Calculated properties

compound; case; theory; result
polar o-ZrO2 co-doped on the cation sublattice with Sc (12.5%) and Mo (6.25%); no applied stress, one SQS realization with cell contents Zr26Sc4Mo2O64; r²SCAN+rVV10; "mean Bader charge of Sc 2.13 e; mean Bader charge of Zr 2.69 e; mean Bader charge of Mo 2.84 e; mean Bader charge of O -1.31 e"
antipolar orthorhombic (Pbca) ZrO2 with Sc on 12.5% of the cation sites and compensating vacancies on 3.12% of the O sites; clamped to the polar phase's (111) plane at +2% biaxial strain, in its own lowest orientation, one quasi-random Zr28Sc4O62 cell; r²SCAN+rVV10; "mean Bader charge of Sc 2.12 e; mean Bader charge of Zr 2.68 e; mean Bader charge of O -1.35 e"
Sc,Cl-codoped polar orthorhombic Hf0.5Zr0.5O2 (Pca2₁) with Sc on 6.25% of cation sites and Cl on 3.12% of anion sites; no applied stress, one SQS realization with cell contents Hf15Zr15Sc2O62Cl2; r²SCAN+rVV10; "mean Bader charge of Sc 2.08 e; mean Bader charge of Hf 2.73 e; mean Bader charge of Zr 2.68 e; mean Bader charge of O -1.35 e; mean Bader charge of Cl -0.70 e"